Calculated properties

A neutral V_O center (site 4 of 6) in Hf3ZrO8 [Amm2] (24-atom supercell, referenced to the pure elements) was studied in RPBE (remark: doubtful: it includes the strain energy of another functional's geometry), where its formation enthalpy equals 5.73 eV.
A neutral V_Ge center in Ge2SiN4 [I-42d] (28-atom supercell, referenced to the pure elements) was studied in MACE-MPA-0 (machine-learned potential), where its formation enthalpy equals 7.11 eV.
Within PBE+D3(BJ), a neutral Hf vacancy in HfSnSe4 [P-3m1] (24-atom cell, from the pure elements) is found to have a formation enthalpy of 6.90 eV.
A neutral N vacancy (next to 3 Hf and 3 Zr) in HfZr4CN4 [C2/m] (30-atom cell, from the pure elements) was studied in DFT (LDA), where its formation enthalpy equals 3.95 eV.
Within PBE+D3(BJ), a neutral Cu_i center in Ga2NP [P3m1] (36-atom supercell, referenced to the pure elements) (remark: doubtful: it includes the strain energy of another functional's geometry) is found to have a formation enthalpy of 1.95 eV.
A neutral In_Ga center in CuAu-I ordered InGaAs2 [P-4m2] (32-atom supercell, referenced to the pure elements) was studied in MACE-MPA-0 (machine-learned potential), where its formation enthalpy equals 0.18 eV.
A neutral V_Sn center in Ti5Sn3 [P63/mcm] (Sn-rich case, periodic cell with 32 atoms) was studied in PET-OMat-S (machine-learned potential), where its formation enthalpy equals 3.27 eV.
Within DFT-PBEsol, a neutral V_Zr center (site 3 of 3) in HfZr3NbN5 [Cm] (30-atom supercell, referenced to the pure elements) is found to have a formation enthalpy of 3.06 eV.
Within DFT (LDA), a neutral V_Li center (next to 4 N) in Li6FeNiN4 [I222] (24-atom supercell, referenced to the pure elements) is found to have a formation enthalpy of 1.20 eV.
A neutral V_Ti center in TiSi2C3 [I-4m2] (54-atom supercell, referenced to the pure elements) was studied in DFT-PBE, where its formation enthalpy equals 6.75 eV.
A neutral Y_Nb center in YNbO4 [P2/c] (24-atom supercell, referenced to the pure elements) was studied in SevenNet-0 (machine-learned potential), where its formation enthalpy equals 3.01 eV.
A neutral V_P center (site 5 of 8) in In2GaAlP4 [Cm] (32-atom supercell, referenced to the pure elements) was studied in DFT-PBEsol (remark: doubtful), where its formation enthalpy equals 2.21 eV.
Within DFT (r2SCAN), a neutral V_Ir center in IrRhAl2 [P4/mmm] (32-atom supercell, referenced to the pure elements) (remark: doubtful) is found to have a formation enthalpy of 1.71 eV.
A neutral Te_i center in NaSbTe2 [R-3m] (28-atom supercell, referenced to the pure elements) was studied in PET-OMat-S+D3(BJ) (machine-learned potential), where its formation enthalpy equals 1.74 eV.
Within DFT-PBEsol, a neutral H_i center in W7Mo [C2/m] (Mo-rich case, periodic cell with 32 atoms) is found to have a formation enthalpy of 0.68 eV.
A neutral V_Ta center in ZrTa2C3 [P-3m1] (24-atom supercell, referenced to the pure elements) was studied in SevenNet-l3i5 (machine-learned potential), where its formation enthalpy equals 5.14 eV.
A neutral V_S center (site 2 of 3) in TiMoS3Te [P3m1] (24-atom supercell, referenced to the pure elements) was studied in DFT (r2SCAN) (remark: doubtful: it includes the strain energy of another functional's geometry), where its formation enthalpy equals 1.30 eV.
A neutral In vacancy in InGaO3 [R32] (40-atom cell, from the pure elements) was studied in MACE-MPA-0+D3(BJ) (machine-learned potential), where its formation enthalpy equals 7.47 eV.
A neutral S vacancy (next to 3 W) in WMoS2Te2 [P3m1] (24-atom cell, from the pure elements) was studied in r2SCAN+rVV10 (remark: doubtful: it includes the strain energy of another functional's geometry), where its formation enthalpy equals 3.82 eV.
Within revTPSS, a neutral V_Sb center in Al2SbP [P-4m2] (32-atom supercell, referenced to the pure elements) (remark: doubtful: it includes the strain energy of another functional's geometry) is found to have a formation enthalpy of 2.50 eV.
A neutral Ge vacancy (site 15 of 15) in Ge15Si [Pm] (32-atom cell, Si-rich) was studied in AM05 (remark: doubtful: it includes the strain energy of another functional's geometry), where its formation enthalpy equals 2.02 eV.
A neutral V_O center in a sheet of MgTiO3 (30-atom supercell, referenced to the pure elements) was studied in DFT (r2SCAN) (remark: doubtful), where its formation enthalpy equals 6.23 eV.
Within PET-MAD-S 1.6 (machine-learned potential), a neutral As_Ga center in InGaNAs [R3m] (28-atom supercell, referenced to the pure elements) is found to have a formation enthalpy of 2.12 eV.
A neutral Sn_Se center in TiSn3S4Se4 [C2/m] (24-atom supercell, referenced to the pure elements) was studied in DFT (r2SCAN) (remark: doubtful: it includes the strain energy of another functional's geometry), where its formation enthalpy equals 1.02 eV.